Calculated properties

1. intermetallic TaW5Mo4 (110) surface (P4/mmm), 6.7 Å thick: r2SCAN+rVV10+SOC average DOS within approximately ±0.2 eV of the Fermi level 0.900 states/eV per atom
2. V3Rh7, (100) film, about 13 Å thick ({110} on the underlying cubic axes): r²SCAN average DOS within approximately ±0.2 eV of the Fermi level 0.846 states/eV per atom
3. Pd4Cu (I4/mmm): r²SCAN average DOS within approximately ±0.2 eV of the Fermi level 1.560 states/eV per atom
4. Nb2Ru3Al (P4/mmm), (110) surface, 8.7 Å film: r2SCAN+SOC (remark: doubtful) average DOS within approximately ±0.2 eV of the Fermi level 0.478 states/eV per atom
5. Pt5Al (P-62m), (10-10) surface, 12.4 Å film: TASK average DOS within approximately ±0.2 eV of the Fermi level 0.910 states/eV per atom
6. intermetallic NbVRu2 (P4/mmm): r²SCAN average DOS within approximately ±0.2 eV of the Fermi level 0.819 states/eV per atom, mean Fermi velocity ⟨vF⟩ 3.923 10⁵ m/s
7. manganese copper germanide Mn3Cu4Ge2, slab cut parallel to the (10-10) plane, thickness ≈ 12 Å, indices referred to the ordered cell, Ni substituted for the outermost Cu: r²SCAN average DOS within approximately ±0.2 eV of the Fermi level 0.464 states/eV per atom, spin polarisation of the electronic states near the Fermi level -30.18 %, largest atomic spin magnetic moment 4.012 μ_B
8. intermetallic Rh2CoAl (11-20) surface (P3m1), 8.0 Å thick: r²SCAN average DOS within approximately ±0.2 eV of the Fermi level 0.851 states/eV per atom, spin polarisation of the electronic states near the Fermi level -2.76 %, largest atomic spin magnetic moment 1.984 μ_B
9. intermetallic V9Cu (010) surface (Cmmm), 5.9 Å thick: r2SCAN+rVV10 average DOS within approximately ±0.2 eV of the Fermi level 1.245 states/eV per atom
10. intermetallic CaMg2Cu4 (I4/mmm): HSE average DOS within approximately ±0.2 eV of the Fermi level 0.282 states/eV per atom
11. platinum gallium silicide PtGaSi (P4/nmm): rev-vdW-DF2 average DOS within approximately ±0.2 eV of the Fermi level 0.336 states/eV per atom
12. intermetallic La3ZnIn2 (10-10) surface (P-3m1), 9.4 Å thick: GGA-PBEsol average DOS within approximately ±0.2 eV of the Fermi level 0.959 states/eV per atom
13. intermetallic Sc2AgGa (P4/mmm): r2SCAN+SOC average DOS within approximately ±0.2 eV of the Fermi level 0.606 states/eV per atom, mean Fermi velocity ⟨vF⟩ 3.903 10⁵ m/s
14. Pd5In2Ge (Pbam), (100) surface, 8.4 Å film: rev-vdW-DF2 average DOS within approximately ±0.2 eV of the Fermi level 0.387 states/eV per atom
15. intermetallic Sr3Au4Cu2 (C2/m): r2SCAN+D3(BJ)-ATM+SOC average DOS within approximately ±0.2 eV of the Fermi level 0.385 states/eV per atom
16. hafnium cobalt silicide HfCoSi3 (Cmmm), (100) facet, 3.8 Å thick: r²SCAN average DOS within approximately ±0.2 eV of the Fermi level 0.792 states/eV per atom
17. intermetallic Hf2Pt3 (001) surface (I4/mmm), 21.8 Å thick: HSE average DOS within approximately ±0.2 eV of the Fermi level 0.531 states/eV per atom
18. intermetallic Au2Ag3 (001) surface (C2/m), 9.1 Å thick: vdW-DF-cx average DOS within approximately ±0.2 eV of the Fermi level 0.313 states/eV per atom
19. YFeAl4 (Pmma), (001) surface, 6.7 Å film: mBEEF average DOS within approximately ±0.2 eV of the Fermi level 0.745 states/eV per atom
20. intermetallic Co2PtNi3 (010) surface (Amm2), 3.9 Å thick: GGA-PBEsol average DOS within approximately ±0.2 eV of the Fermi level 1.578 states/eV per atom, spin polarisation of the electronic states near the Fermi level -76.11 %, largest atomic spin magnetic moment 2.018 μ_B
21. intermetallic V4Mo (0001) surface (R-3m), 17.4 Å thick: HSE average DOS within approximately ±0.2 eV of the Fermi level 1.083 states/eV per atom
22. intermetallic LaNb2Al4 (100) surface (I4/mmm), 3.5 Å thick: GGA-PBEsol average DOS within approximately ±0.2 eV of the Fermi level 1.256 states/eV per atom
23. V3AgS6 (R-3), (11-20) surface, 10.9 Å film: GGA-PBEsol (remark: doubtful: the cells may differ in a second way, such as a distortion that only some of them made, so their differences needn't come from the stated change) average DOS within approximately ±0.2 eV of the Fermi level 0.449 states/eV per atom
24. intermetallic Ca2AuGa (110) surface (Fm-3m), 10.2 Å thick: HSE (remark: doubtful) average DOS within approximately ±0.2 eV of the Fermi level 0.531 states/eV per atom